r²SCAN+U run on CuO24P6Sn2Ti3 in P1 finished: absolute value of the spin moment μS at the Cu site (SOC included) = 0.73 Bohr magnetons, net spin moment with SOC = 1.00 μB per formula unit
DFT-r2SCAN run on Ca3Ga6Pd5 in Pmmn finished: Drude plasma frequency = 4.05 eV, rms band velocity at the Fermi level = 4.86 ×10⁵ m/s, ρ·λ = 15.9 ×10⁻¹⁶ Ω m², lowest free-carrier plasma energy = 2.86 eV, maximum plasma frequency = 5.03 eV, resistivity–mean free path product along the best axis = 10.6 ×10⁻¹⁶ Ω m²
DFT-r2SCAN run on AgIn2La3 in P4/mmm finished: real permittivity ε′ at 633 nm = -5.4, ε″(633 nm) = 22
DFT-r2SCAN run on O6Sc2W in P42/mnm finished: B0 = 201 GPa